Calculated properties

## the gas-phase reaction [Sc(OEt)3]2 → 2 Sc(OEt)3
a collision-limit estimate on ωB97M-V//PBE0-D3(BJ) results
remark: not checked against measurements
log10(k∞,max/s⁻¹) at 200 °C: -6.6
log10(k∞,max/s⁻¹) at 300 °C: -1.3
log10(k∞,max/s⁻¹) at 400 °C: 2.3

## the reaction MoNI2* → MoNI* + I* on Mo/N-terminated β-Mo2N(001)
rev-vdW-DF2 results
remark: the saddle has no imaginary mode on a rigid slab
transition-state Mo–I bond length for the bond being broken: 3.30 Å
q_ads(TS), net Bader charge: -1.23 e
E_ZPE(TS) − E_ZPE(IS): 0.00 eV